compound	system	functional	remark	binding energy of the dissolved species in the host (free gas as zero, negative if bound) [eV]	zero-point vibrational energy (ZPVE) correction to the solution energy [eV]
B-doped silica glass with B/Si = 4/15 (simulated as Si30B8O72)	one NH3 molecule, deepest energy well in a single cell, centered 2.19 Å from the closest atom of the undisturbed matrix, with a closest contact of 1.67 Å between N and B	r2SCAN+rVV10	not checked against measurements; the glass is a bond-switching model	-1.07	0.18